DFT results

compound & space group & system & theory & remark & result \\
\hline
aqueous-phase reaction of HF2⁻ with SiHF2-SiH3 (Si cluster model) that breaks the Si-Si bond & - & 1 M etchant, 3 more waters treated explicitly, associative channel & ωB97M-V/SMD//B3LYP-D4 & this method missed its lab check & electronic energy of the third intermediate relative to the separated reactants (with the bond broken and a new group on the center) -39.4 kJ/mol; electronic energy of the fourth transition state relative to the separated reactants (2 H transfers) -36.5 kJ/mol; electronic energy of the post-reactive complex measured from the reactants at infinite separation -200.2 kJ/mol \\
a-InGaZnO4 cooled at a rate of 3 × 10¹² K/s & - & In atom (neighbours O at 2.09, 2.14, 2.19, 2.19, 2.29 and 2.32 Å; nearest metal Zn at 2.93 Å), quenched, defect-free, sample ID 5 & r²SCAN & not checked against measurements; a learned potential made the glass & In 1s binding energy shift without final-state effects, relative to the In average in the defect-free film -0.05 eV \\
WSi2 & #139 & random distribution of tungsten vacancies, concentration 17% on the tungsten sublattice, 5.8 per 100 sites overall, frozen ions, orientationally averaged & PBEsol + Kubo-Greenwood & not checked against measurements; the cells have too few levels near the Fermi level for a sure extrapolation; the true value may be far higher, owing to localization; the host has few or slow carriers, so it may be off severalfold & residual resistivity ρ0 666 μΩ·cm; ρ_res/c (c = defect concentration) 110 μΩ cm per % of sites \\
gas-phase reaction Mn(allyl)2 → Mn(allyl) + allyl & - & - & PBE0-D3(BJ) & not checked against measurements; a ground state's spin is unsure & BDE_298 204.9 kJ/mol; reaction entropy at 298 K and 1 bar 193 J/(mol K) \\
rutile TiO2 & - & (111) film at +3% biaxial strain, space group Cc, the ideal rutile cell's axes a ≤ b & r2SCAN+rVV10 & not checked against measurements; functionals disagree on how polar it is; undoped rutile TiO2 comes out much too soft & mean Ti polar displacement along the a axis 0.031 angstrom; average Ti polar off-centering along b 0.031 angstrom; average polar shift of Ti in the c direction 0.032 angstrom \\
amorphous Al2O3 surface with an OH density of 7.2 nm⁻² & - & W(CO)6 adsorbed on a full inhibitor layer of aniline (bound by aniline + OH* → C6H6N* + H2O; 4.5 per nm²), less one molecule per cell,, surface cell area 1.11 nm², p = 10 Pa & transition-state theory on r2SCAN+rVV10 & not checked against measurements; one patch of a glass that a learned potential made; the slab has a lower form; with estimated vibrations & lg θeq for molecular adsorption at 250 °C, with no reactions considered -8.9 \\
amorphous InGaZnO_x (In/Ga/Zn molar ratio 1/1/4) & - & O atom (bonded to 1 In and 3 Zn; 3.01 Å from the defect) at an O vacancy holding one H (charge +1; as H on metal; the missing O was bonded to 4 Zn; nearest metals Zn at 2.0 Å, Zn at 2.0 Å, Zn at 2.0 Å, Zn at 3.0 Å and Zn at 3.4 Å) & r²SCAN & not checked against measurements; a learned potential made the glass; without the cell's charged background, about 0.2 eV higher per unit of positive charge; with the core hole its sign may differ & O 1s binding energy shift without final-state effects, relative to the O average in the defect-free film 0.01 eV; O 1s BE shift (initial state only, same atom, defective minus pristine) 0.24 eV \\
bare C54-TiSi2(001) & - & reaction [C4H9S]* + MoCl5 → Cl* + [C4H9S]MoCl4 at a full inhibitor layer of butanethiol (bound by BuSH → C4H9S* + H*; 5.1 per nm²), less one molecule per cell,, 1.57 nm² cell, gas at 10 Pa & transition-state theory on optB88-vdW//r2SCAN+rVV10 & not checked against measurements; no saddle was found; the products lie above the transition state; the slab has a lower form; with estimated vibrations & log10(net TOF / s⁻¹) at 250 °C, without competing reactions -2.8; log10(net TOF / s⁻¹) at 400 °C, without competing reactions 1.8; log10(net TOF / s⁻¹) at 550 °C, without competing reactions 2.7 \\
reaction of adsorbed Si2H6 with adsorbed Cl to give adsorbed SiH3SiH2 and adsorbed HCl on Mo(110) pre-covered with 5.3 Cl atoms per nm² & - & surface cell area 1.12 nm² & r2SCAN+rVV10//rev-vdW-DF2 & not checked against measurements; an adsorbate has partly split; it may split as it lands; the layer rearranges into a higher form than its reference, and a lower one may exist; an adsorbed state may be short-lived & ΔEr (each adsorbed species calculated separately) 2.14 eV \\
gas-phase reaction WF5 + SiH4 → WHF4 + SiH3F & - & - & PBE0-D3(BJ) & not checked against measurements & ΔH_rxn at 298 K -22.0 kJ/mol; reaction entropy at 298 K and 1 bar 8 J/(mol K) \\
amorphous Ga-Zn oxide (Ga:Zn = 1:2) & - & O atom (bonded to 4 Zn at 1.94 to 2.13 Å), defect-free, quenched sample 1 & r²SCAN & such values missed their lab check; a learned potential made the glass & ¹⁷O quadrupolar coupling constant C_Q 3.82 MHz; electric-field-gradient (EFG) asymmetry η 0.35 \\
N on O's site in amorphous In-Ga-Zn oxide (In:Ga:Zn = 3:2:1) & - & at an O site originally bonded to Ga at 1.82 Å, Zn at 1.88 Å, In at 2.14 Å, Fermi level at the conduction band minimum, against ½N2 and ½O2 & HSE06 & a learned potential made the glass; not checked against measurements, and a related check on crystals missed; one site in one model & energy required to form the defect in charge state +1 4.38 eV; energy required to form the defect in charge state -1 4.43 eV \\